DFT results

- PrScO3 (Pnma): r²SCAN u_rms(O) along a at 298 K 0.079 Å, root-mean-square displacement of oxygen atoms along b at 298 K 0.083 Å, rms displacement of O along c at 298 K 0.079 Å
- Cu2BeGeS4 (I-42m): r²SCAN rms displacement of Cu along c at 298 K 0.104 Å, u_rms of Cu perpendicular to c at 298 K 0.114 Å, rms displacement of Be along c at 298 K 0.098 Å, u_rms of Be perpendicular to c at 298 K 0.097 Å, rms displacement of Ge along c at 298 K 0.081 Å, u_rms of Ge perpendicular to c at 298 K 0.080 Å
- CoTiTeO6 (P-31c): r²SCAN+U rms displacement of O along c at 298 K 0.077 Å, u_rms of O perpendicular to c at 298 K 0.075 Å
- La2OSe2 (Pnma): r²SCAN+rVV10 u_rms(Se) along a at 298 K 0.111 Å, root-mean-square displacement of selenium atoms along b at 298 K 0.095 Å, rms displacement of Se along c at 298 K 0.092 Å
- Gd3YO6 (R-3): r²SCAN rms displacement of Gd along c at 298 K 0.068 Å, u_rms of Gd perpendicular to c at 298 K 0.063 Å, rms displacement of Y along c at 298 K 0.069 Å, u_rms of Y perpendicular to c at 298 K 0.065 Å, rms displacement of O along c at 298 K 0.085 Å, u_rms of O perpendicular to c at 298 K 0.078 Å
- Sr2Ca2As2O (I4/mmm): r²SCAN+rVV10 rms displacement of O along c at 298 K 0.116 Å, u_rms of O perpendicular to c at 298 K 0.075 Å
- Sr4Ti3IrO12 (P4/m): r²SCAN rms displacement of O along c at 298 K 0.089 Å, u_rms of O perpendicular to c at 298 K 0.086 Å
- Sn2OF5 (C2/m): r²SCAN u_rms(Sn) along a at 298 K 0.090 Å, root-mean-square displacement of tin atoms along b at 298 K 0.084 Å, rms displacement of Sn along c at 298 K 0.095 Å, u_rms(O) along a at 298 K 0.104 Å, root-mean-square displacement of oxygen atoms along b at 298 K 0.069 Å, rms displacement of O along c at 298 K 0.096 Å
- ZnBeTe2 (I-42d): r²SCAN+rVV10 rms displacement of Zn along c at 298 K 0.112 Å, u_rms of Zn perpendicular to c at 298 K 0.109 Å, rms displacement of Be along c at 298 K 0.105 Å, u_rms of Be perpendicular to c at 298 K 0.107 Å, rms displacement of Te along c at 298 K 0.091 Å, u_rms of Te perpendicular to c at 298 K 0.091 Å
- LiBrO4·3H2O (P6_3mc): r²SCAN+rVV10 rms displacement of O along c at 298 K 0.163 Å, u_rms of O perpendicular to c at 298 K 0.135 Å
- K2Cd2OSe2 (C2/m): r²SCAN+rVV10 u_rms(O) along a at 298 K 0.104 Å, root-mean-square displacement of oxygen atoms along b at 298 K 0.162 Å, rms displacement of O along c at 298 K 0.156 Å, u_rms(Se) along a at 298 K 0.136 Å, root-mean-square displacement of selenium atoms along b at 298 K 0.111 Å, rms displacement of Se along c at 298 K 0.131 Å
- MnIn2AlS6 (C2/c): r²SCAN u_rms(Al) along a at 298 K 0.101 Å, root-mean-square displacement of aluminum atoms along b at 298 K 0.093 Å, rms displacement of Al along c at 298 K 0.099 Å, u_rms(S) along a at 298 K 0.127 Å, root-mean-square displacement of sulfur atoms along b at 298 K 0.108 Å, rms displacement of S along c at 298 K 0.098 Å
- Zr4N3 (C2/m): r²SCAN u_rms(Zr) along a at 298 K 0.056 Å, root-mean-square displacement of zirconium atoms along b at 298 K 0.056 Å, rms displacement of Zr along c at 298 K 0.056 Å, u_rms(N) along a at 298 K 0.065 Å, root-mean-square displacement of nitrogen atoms along b at 298 K 0.063 Å, rms displacement of N along c at 298 K 0.065 Å
- La3AlCrSe7 (P1): r²SCAN+rVV10 u_rms(La) along a at 298 K 0.113 Å, root-mean-square displacement of lanthanum atoms along b at 298 K 0.095 Å, rms displacement of La along c at 298 K 0.095 Å, u_rms(Al) along a at 298 K 0.089 Å, root-mean-square displacement of aluminum atoms along b at 298 K 0.104 Å, rms displacement of Al along c at 298 K 0.104 Å
- Fe2Sn(PO4)3 (R-3c): r²SCAN+U (remark: Force constants that were fitted to randomly displaced supercells do give a clearly imaginary mode, which these waves may have missed) rms displacement of O along c at 298 K 0.109 Å, u_rms of O perpendicular to c at 298 K 0.107 Å
- Zr3O (P6_322): r²SCAN rms displacement of Zr along c at 298 K 0.068 Å, u_rms of Zr perpendicular to c at 298 K 0.068 Å, rms displacement of O along c at 298 K 0.070 Å, u_rms of O perpendicular to c at 298 K 0.073 Å